Task: estimate the GGA-PBEsol result for WC-type NbN in P-6m2.
Answer: heat of formation -1.33 eV per atom
Experimentally, NbN (phase not stated) has a formation enthalpy of -237.42 kJ/mol, or -1.2304 eV/atom (298 K).

Task: estimate the r²SCAN result for CsK2P in Fm-3m.
Answer: heat of formation -0.31 eV per atom

Task: estimate the rev-vdW-DF2 result for LiCu2P2 in I4/mmm.
Answer: heat of formation -0.32 eV per atom

Task: estimate the MACE-MPA-0 (machine-learned potential) result for Li3Ga2 in R-3m.
Answer: heat of formation -0.33 eV per atom

Task: estimate the SCAN result for KNa3O2 in Pn-3m.
Answer: heat of formation -1.28 eV per atom

Task: estimate the DFT-LDA result for HfTa2C3 in P-3m1 (remark: doubtful: it includes the strain energy of another functional's geometry).
Answer: heat of formation -0.83 eV per atom

Q: What does SevenNet-0 (machine-learned potential) give for rhombohedral NaN3?
A: The heat of formation is -0.18 eV per atom.
Experimentally, NaN3 (R-3m) has a formation enthalpy of 21.7 kJ/mol (298.15 K).

Q: What does GGA-PBE give for ZrVB2 in P4/mmm?
A: The heat of formation is -0.25 eV per atom.

Q: What does GGA-PBEsol give for CsCl-type CaTl in Pm-3m?
A: The heat of formation is -0.50 eV per atom.
Measurements on it find a formation enthalpy of -39 kcal/mol (CsCl type, 298 K).

Q: What does PET-MAD-S 1.6 (machine-learned potential) give for NbAl in I4_1/amd?
A: The heat of formation is -0.33 eV per atom.

Q: What does GGA-PBEsol give for fluorite-type SiO2?
A: The heat of formation is -1.74 eV per atom.
When SiO2 (c II, P3121) is measured, the formation enthalpy is -910.7 kJ/mol (298.15 K, crystalline form stable below 848 K).

Task: estimate the r²SCAN+rVV10 result for TiMo2 in I4/mmm.
Answer: heat of formation -0.15 eV per atom

Task: estimate the GGA-PBE result for NiAs-type LaI.
Answer: heat of formation -1.38 eV per atom

Task: estimate the DFT-LDA result for PbS2 in P4_2/mnm.
Answer: heat of formation -0.02 eV per atom

Task: estimate the PET-MAD-S 1.6 (machine-learned potential) result for TiP in P6_3/mmc (remark: doubtful: it relaxed to a cell whose proportions differ from the given one's by over 8%).
Answer: heat of formation -1.29 eV per atom
As measured, TiP (hexagonal, P63/mmc) has a formation enthalpy of -283 kJ/mol (298 K).

Q: What does LAK give for Y4BiAs3 in Pm-3m (remark: doubtful: it includes the strain energy of another functional's geometry)?
A: The heat of formation is -1.36 eV per atom.